First-principles data

When the band of the Si-O stretch of O bonded to B and Si (mixed with the B-Cl stretch of Cl bonded to B; one mode per cell) at the reacting site after the step O-SiMe3* + BCl3 → O-BCl2* + SiMe3Cl (earlier: SiMe3(NMe2) binds at O-H and loses NMe2 as HNMe2) on α-cristobalite SiO2(101) surface with 4.9 single silanol groups per nm² (1.6 nm² per periodic cell) is calculated with PBEsol (remark: not checked against measurements; the product may have lower forms; rough, from few k-points), the total in-plane IR intensity per cell (both components added) is 36 km/mol.